compound  space group  system  method  remark  electron affinity χ [eV]
Sc2Ge2S5  P-3m1  sheet, 2 layers  rev-vdW-DF2  -  5.20
SnSi2C3(100)  Imm2, #44  film thickness 6.5 Å  PBE  -  4.69
MgCdTe2(11-20)  R3m, #160  film thickness 13.9 Å  PBE  -  3.87
β-gallium(II) sulfide  -  2D sheet, 2L  r²SCAN+D3(BJ)  -  3.87
SrS  -  (001) film, about 9 Å thick, with Pb for the outermost Sr  PBE+D3(BJ)  -  3.26
Bi3SbTe6  -  neutral antisite antimony on the bismuth sublattice (SbBi) (site 1 of 3) in a sheet, 20 atoms per supercell  r2SCAN  doubtful  4.44
InTe (indium monotelluride)  R3m, #160  2D sheet, 3L  vdW-DF-cx  doubtful  4.15
Si2Ge2H  -  2D sheet  r2SCAN  -  3.83
WSSe  R3m, #160  2D sheet, 3L  PBE  doubtful  3.23
GeBiSbTe4  Cm, #8  2D sheet, 1 monolayer  LDA  doubtful  5.05
antifluorite potassium hexachloroplatinate(110)  Fm-3m, #225  film thickness 3.4 Å  PBEsol  -  4.49
As2Te3  C2/m  sheet, 1 layer  PBE+D3(BJ)  -  4.05